WCl5 adsorbed on amorphous SiO2 with 4.1 OH per nm², coverage 0.69 per nm², intact by ωB97M-V//r2SCAN+rVV10 (remark: the same calculation in r2SCAN+rVV10 missed its lab check; one small patch, and a learned potential made the glass; the surface is metastable, as it has a lower form) -> adsorption energy (negative if bound) -1.14 eV
Ru(Me-amd)2(CO)2 adsorbed on Ru(0001) precovered with 10.1 H per nm², 1.59 nm² cell, Me-amd: N,N'-dimethylacetamidinate by optB88-vdW//rev-vdW-DF2 (remark: the same calculation in rev-vdW-DF2 missed its lab check on clean surfaces; the search may have missed a lower arrangement of the layer) -> adsorption energy E_ads (negative = bound) -2.88 eV, change in adsorption energy relative to the clean surface (positive = weaker binding) 0.62 eV